Computed values

DFT-r2SCAN predicts that NiAgB2Br8 (P-3m1) has a calculated bandgap energy of 0.00 eV. PBEsol+DMFT gives W2VS5Te (No. 156) a calculated bandgap energy of 0.00 eV. HSE12s gives Fe3Ir2PdNi6 (Pmm2) (remark: doubtful: the cell isn't fully relaxed) a calculated bandgap energy of 0.00 eV. Experimentally, SnSe2 (phase not stated) at ambient pressure has a band gap of 1.0 eV (indirect, bulk). HSE06+D3(BJ) predicts that SnSe2 (R3m) (at 0.5 GPa) has a calculated bandgap energy of 0.00 eV. ωB97X predicts that Cd2Hg2SSe3 (No. 156) has a calculated bandgap energy of 4.72 eV. DFT (LDA) predicts that Na2HgBr4 (No. 65) has a calculated bandgap energy of 1.80 eV. MN15 predicts that SbAs3Se6 (No. 11) (+1.6% axial strain in the [100] direction) has a calculated bandgap energy of 2.35 eV. When unstrained SiC (8H, P63mc) is measured, the band gap is 2.86 eV (indirect, exciton gap). DFT (LDA) predicts that 8H-SiC (P63mc) (-2.4% biaxial strain in the (11-20) plane, other dimensions held) has a calculated bandgap energy of 1.48 eV. TPSS predicts that KAgO2 (No. 47) has a calculated bandgap energy of 0.90 eV. Experiment gives unstrained AlAs (phase not stated) a band gap of 2.23 eV (4 K, indirect). mBEEF predicts that B8 AlAs (+2% biaxial (0001) strain at constant perpendicular cell length) has a calculated bandgap energy of 0.00 eV. When unstrained Se0.5Te0.5 (alloy, P3121) is measured, the optical gap is 0.75 eV (approximate, nominal composition, optical absorption). r²SCAN+D3(BJ) predicts that SeTe (No. 12) ((001)-plane biaxial strain: -1%) has a calculated bandgap energy of 0.00 eV. WC gives CdZrN2 (P3m1) a calculated bandgap energy of 1.24 eV.